the reaction Ru(C6H6)(chd)* → Ru(C6H6)* + chd* on Ru(10-15) precovered with 5.9 CO per nm² (1.69 nm² cell, chd: 1,3-cyclohexadiene) was studied in optB88-vdW//rev-vdW-DF2 (remark: the same calculation in rev-vdW-DF2 missed its lab check on clean surfaces' barriers; the barrier may be too high, as the path starts above the reactants' lowest state; DFT didn't follow the whole path; it binds differently on the clean surface), where its energy of the transition state less that on the clean surface, both relative to the gas equals 1.69 eV.